DFT results

[DFT (PBEsol)] NbSi2C3 in P3m1, P substituting for C (next to 1 Nb and 3 Si), 1 in 12: substitution energy = -0.19 eV
[DFT (PBE)] SnGeS2TeSe, sheet: energy of formation = -0.17 eV/atom
[EAM (force field)] Au in Im-3m, (110) surface, 9.2 Å film: surface energy = 0.81 J/m2; vs experimental value: Au (Fm-3m): mean surface energy 1.35 J/m² (solid-vapor interface)
[PET-OMAD-S (machine-learned potential)] SnPbSe₂ in P4/mmm: shear modulus (Hill average) = 22.09 GPa, Young's modulus (Hill average) = 57.28 GPa, energy of mixing from PbSe and SnSe in the Fm-3m structure = 4.163 meV/atom, Poisson's ratio (Hill average) = 0.296, longitudinal speed of sound in a polycrystal = 3.228 km/s, transverse speed of sound in a polycrystal = 1.737 km/s
[PET-OMat-S+D3(BJ) (machine-learned potential)] Cs₅Sr₂Bi₃ in I4/mmm: elastic constant C44 = 7.06 GPa, highest zone-centre vibration of the computed cell = 110.8 cm⁻¹, Poisson's ratio (Hill average) = 0.265, longitudinal speed of sound in a polycrystal = 2.212 km/s, transverse speed of sound in a polycrystal = 1.251 km/s, elastic Debye temperature = 112.2 K
[r2SCAN+D3(BJ)-ATM] (112̄0) ordered Ga₀.₁₂₅Al₀.₈₇₅ surface in R3̄m, film 4.1 angstroms in thickness: density of states at the Fermi level = 0.415 states/eV per atom
[DFT (PBEsol)] SiGe in R-3m, C substituting for Ge, under -1% of biaxial strain in the (0001) plane ({111} on the underlying cubic axes), 1 in 14: theoretical widest gap near the Fermi level = 0.394 eV, theoretical gap between filled and empty levels = 0.394 eV; vs experimental value: Si0.5Ge0.5 (alloy, amorphous): optical gap 1.45 eV (film, hydrogenated a-Si,Ge:H, about 50 at.% Ge, glow discharge, Tauc plot)
[r2SCAN+D3(BJ)] W₄As₄I₃Br in Pm: volume = 22.7 Å³/atom
[DFT-LDA] (110) ordered Hf₀.₂₅Ti₀.₇₅ surface in P4/mmm, film 8.5 angstroms in thickness: work function = 3.51 eV
[DFT (PBE)] InGaAl₄N₆ in Pm: volume = 11.6 Å³/atom
[LAK] Lu₃Pt₃InSn₂ in Amm2: density of states within about 0.4 eV of the Fermi level = 0.377 states/eV per atom
[DFT (PBEsol)] (112̄0) WC-type NbN surface, film 5.9 angstroms in thickness: density of states within about 0.2 eV of the Fermi level = 0.627 states/eV per atom
[DFT (r2SCAN)] ordered TiGe₀.₅Si₁.₅ in P2, As atom occupying a Ge lattice site (site 1 of 2), site fraction 1/6: substitution energy = -0.38 eV
[DFT (PBEsol)] PbFe₂TiO₆ in R3, neutral antisite Ti on the Fe sublattice (site 2 of 2), 40-atom host supercell, chemical potentials taken from the elemental phases (remark: doubtful): defect formation energy = -4.83 eV
[DFT (PBE)] ilmenite-type LiNbO₃ in R3̄, Pb atom occupying a Li lattice site, site fraction 1/8: substitution energy = 3.98 eV
[rev-vdW-DF2] GeSb₂Se₂Te₂ in R3m, 2D form, 2 layers thick (remark: doubtful): ionization energy = 4.91 eV